Calculated properties

Q: What does GGA-PBEsol give for rock salt SnTe ((001) in-plane biaxial strain of +1%)?
A: The density is 6.479 g/cm³, the mean distance to the nearest neighbour is 3.138 Å, the shortest distance from Sn to its first shell of neighbours is 3.138 Å, the longest distance from Sn to its first shell of neighbours is 3.172 Å and the strain normal to the (001) plane is -0.092 %.
As measured, unstrained SnTe (Fm-3m) has a density of 6.445 g/cm³ (single crystal, 300 K).

Q: What does rev-vdW-DF2 give for rock-salt SiC (Fm-3m)?
A: The density is 3.980 g/cm³, the mean distance to the nearest neighbour is 2.030 Å, the lattice constant a is 4.060 Å and the shortest distance from Si to another atom is 2.030 Å.
When SiC (phase not stated) is measured, the density is 3.18 g/cm³ (ceramic, sintered).

Task: estimate the GGA-PBE result for tetragonal Ta3HfN4 (P4/mmm).
Answer: density 14.67 g/cm³, mean distance to the nearest neighbour 2.204 Å, lattice constant a 3.148 Å, lattice constant c 8.879 Å and mean distance from the Ta site to its 6 nearest neighbours 2.223 Å

Q: What does DFT-LDA give for rhombohedral Ge2Nb3C3Sn2 (R3m)?
A: The density is 6.736 g/cm³, the mean distance to the nearest neighbour is 2.243 Å, the lattice constant a is 3.313 Å, the lattice constant c is 54.26 Å and the mean distance from the Nb site to its first shell of neighbours is 2.059 Å.

Task: estimate the rev-vdW-DF2 result for ZrSn3S3Se5 (P3m1).
Answer: density 5.226 g/cm³, mean distance to the nearest neighbour 2.665 Å, lattice constant a 3.779 Å, lattice constant c 24.10 Å and mean distance from the Zr site to its 6 nearest neighbours 2.646 Å

Task: estimate the DFT-LDA result for tetragonal Al2PAs (P-4m2).
Answer: density 3.150 g/cm³, mean distance to the nearest neighbour 2.379 Å, lattice constant a 3.906 Å, lattice constant c 5.524 Å and mean distance from the Al site to its 4 nearest neighbours 2.392 Å

Q: What does GGA-PBE give for monoclinic ZnMgO2 (Cm) (Cm-ordered, unlike-pair fraction 50%)?
A: The density is 4.115 g/cm³, the mean distance to the nearest neighbour is 1.990 Å, the lattice constant a is 11.91 Å, the lattice constant b is 3.302 Å, the lattice constant c is 7.718 Å and the β of the conventional cell is 104.0 °.

Task: estimate the GGA-PBE result for hexagonal CdSrP (P-6m2).
Answer: density 4.915 g/cm³, mean distance to the nearest neighbour 2.865 Å, lattice constant a 4.478 Å, lattice constant c 4.494 Å and mean distance from the Cd site to its 3 nearest neighbours 2.585 Å

Q: What does GGA-PBE give for cubic CuFeMn6 (Pm-3) (remark: doubtful)?
A: The density is 8.614 g/cm³, the mean distance to the nearest neighbour is 2.272 Å, the lattice constant a is 4.424 Å and the mean distance from the Cu site to its 12 nearest neighbours is 2.474 Å.

Q: What does GGA-PBE give for orthorhombic Mg3GeO4 (Cmmm)?
A: The density is 4.056 g/cm³, the mean distance to the nearest neighbour is 2.155 Å, the lattice constant a is 6.278 Å, the lattice constant b is 8.823 Å, the lattice constant c is 3.097 Å and the mean distance from the Ge site to its 6 nearest neighbours is 2.308 Å.

Task: estimate the PBE+D3(BJ) result for trigonal MoSnSe2Te2 (P3m1).
Answer: density 7.036 g/cm³, mean distance to the nearest neighbour 2.740 Å, lattice constant a 3.505 Å, lattice constant c 13.93 Å and mean distance from the Sn site to its 6 nearest neighbours 2.950 Å

Task: estimate the PBE+D3(BJ) result for trigonal Al3Ga5Te8 (P3m1).
Answer: density 5.011 g/cm³, mean distance to the nearest neighbour 2.573 Å, lattice constant a 4.070 Å, lattice constant c 33.50 Å and mean distance from the Te site to its 3 nearest neighbours 2.679 Å

Task: estimate the GGA-PBE result for tetragonal SnTiBa2O6 (P4/mmm).
Answer: density 6.421 g/cm³, mean distance to the nearest neighbour 2.197 Å, lattice constant a 5.803 Å, lattice constant c 4.126 Å and mean distance from the Ba site to its 8 nearest neighbours 2.906 Å

Task: estimate the GGA-PBEsol result for GaSb (Fm-3m).
Answer: density 6.877 g/cm³, mean distance to the nearest neighbour 2.849 Å, lattice constant a 5.697 Å and shortest distance from Ga to another atom 2.849 Å
Experiment gives GaSb (zincblende, F-43m) a density of 5.62 g/cm³.

Q: What does DFT-LDA give for hexagonal ZrN (P63/mmc)?
A: The density is 7.229 g/cm³, the mean distance to the nearest neighbour is 2.299 Å, the lattice constant a is 3.153 Å, the lattice constant c is 5.614 Å and the shortest distance from Zr to another atom is 2.299 Å.
Measurements on ZrN (B1, Fm-3m) find a density of 7.3 g/cm³ (X-ray).

Q: What does GGA-PBEsol give for trigonal Al3PtNi (P3m1)?
A: The density is 7.540 g/cm³, the mean distance to the nearest neighbour is 2.470 Å, the lattice constant a is 4.114 Å, the lattice constant c is 5.030 Å and the mean distance from the Pt site to its 11 nearest neighbours is 2.628 Å.

Task: estimate the PBE+D3(BJ) result for trigonal Ga2CdGeO6 (P-3m1).
Answer: density 5.820 g/cm³, mean distance to the nearest neighbour 1.928 Å, lattice constant a 3.109 Å, lattice constant c 14.33 Å and mean distance from the Ge site to its 6 nearest neighbours 2.009 Å

Q: What does DFT-LDA give for orthorhombic Hf2PbBaO6 (Amm2)?
A: The density is 9.505 g/cm³, the mean distance to the nearest neighbour is 2.143 Å, the lattice constant a is 8.206 Å, the lattice constant b is 5.798 Å, the lattice constant c is 5.856 Å and the mean distance from the Pb site to its 12 nearest neighbours is 2.921 Å.

Task: estimate the GGA-PBEsol result for hexagonal LuSmCl6 (P-6).
Answer: density 4.835 g/cm³, mean distance to the nearest neighbour 2.774 Å, lattice constant a 7.295 Å, lattice constant c 4.008 Å and mean distance from the Sm site to its 9 nearest neighbours 2.843 Å

Q: What does GGA-PBE give for LiPbLaHf3O9 (P3m1)?
A: The density is 8.036 g/cm³, the mean distance to the nearest neighbour is 2.087 Å, the lattice constant a is 5.810 Å, the lattice constant c is 7.299 Å and the mean distance from the Pb site to its 3 nearest neighbours is 2.484 Å.

Task: estimate the r²SCAN result for monoclinic Zr3HfS8 (C2/m).
Answer: density 5.016 g/cm³, mean distance to the nearest neighbour 2.556 Å, lattice constant a 14.91 Å, lattice constant b 4.696 Å, lattice constant c 6.701 Å and β of the conventional cell 90.42 °

Q: What does GGA-PBE give for Al2ZnO4 spinel (Fd-3m) ((001) in-plane biaxial strain of -1.6%)?
A: The density is 4.522 g/cm³, the mean distance to the nearest neighbour is 1.922 Å, the shortest distance from Zn to its first shell of neighbours is 1.964 Å, the longest distance from Zn to its first shell of neighbours is 1.964 Å and the strain normal to the (001) plane is 1.718 %.
Experiment gives unstrained Al2ZnO4 (gahnite, Fd-3m) a density of 4.55 g/cm³ (given as specific gravity).

Task: estimate the r²SCAN+rVV10 result for B2O3 (R-3c).
Answer: density 2.408 g/cm³, mean distance to the nearest neighbour 1.368 Å, lattice constant a 4.360 Å, lattice constant c 17.50 Å and mean distance from the O site to its 2 nearest neighbours 1.368 Å
In experiments on B2O3 (amorphous, vitreous), the density is 1.8766 g/cm³ (273 K).

Task: estimate the r²SCAN+D3(BJ) result for 1T-TiSSe (P3m1).
Answer: density 4.308 g/cm³, mean distance to the nearest neighbour 2.457 Å, lattice constant a 3.466 Å, lattice constant c 5.886 Å and mean distance from the Ti site to its 6 nearest neighbours 2.481 Å

Q: What does GGA-PBEsol give for GdAg3Si2 (P6/mmm)?
A: The density is 8.136 g/cm³, the mean distance to the nearest neighbour is 2.699 Å, the lattice constant a is 5.574 Å, the lattice constant c is 4.073 Å and the mean distance from the Gd site to its 18 nearest neighbours is 3.374 Å.

Task: estimate the GGA-PBE result for tetragonal BaMnAsBi (I4/mmm).
Answer: density 6.839 g/cm³, mean distance to the nearest neighbour 2.962 Å, lattice constant a 4.436 Å, lattice constant c 23.50 Å and mean distance from the As site to its 4 nearest neighbours 2.587 Å

Task: estimate the PBE+D3(BJ) result for Cd2AsCl (R3m).
Answer: density 4.763 g/cm³, mean distance to the nearest neighbour 2.619 Å, lattice constant a 4.457 Å, lattice constant c 20.38 Å and mean distance from the Cl site to its 3 nearest neighbours 2.795 Å

Q: What does GGA-PBE give for monoclinic AgKH2O2 (Pm)?
A: The density is 3.471 g/cm³, the mean distance to the nearest neighbour is 1.483 Å, the lattice constant a is 3.256 Å, the lattice constant b is 4.085 Å, the lattice constant c is 6.703 Å and the β of the conventional cell is 103.7 °.

Task: estimate the GGA-PBE result for Cd3SSe2 (P-3m1).
Answer: density 6.479 g/cm³, mean distance to the nearest neighbour 2.812 Å, lattice constant a 3.990 Å, lattice constant c 9.801 Å and mean distance from the Cd site to its 6 nearest neighbours 2.825 Å

Task: estimate the GGA-PBE result for Li2InPb (Fm-3m).
Answer: density 6.602 g/cm³, mean distance to the nearest neighbour 3.016 Å, lattice constant a 6.966 Å and mean distance from the In site to its 8 nearest neighbours 3.016 Å

Task: estimate the r²SCAN result for rhombohedral B2Al3P4As (R3m).
Answer: density 2.870 g/cm³, mean distance to the nearest neighbour 2.169 Å, lattice constant a 3.636 Å, lattice constant c 45.68 Å and mean distance from the B site to its 4 nearest neighbours 2.146 Å

Task: estimate the GGA-PBEsol result for monoclinic AlLuLa2O6 (Pm).
Answer: density 6.091 g/cm³, mean distance to the nearest neighbour 2.021 Å, lattice constant a 5.956 Å, lattice constant b 3.906 Å, lattice constant c 7.139 Å and β of the conventional cell 109.1 °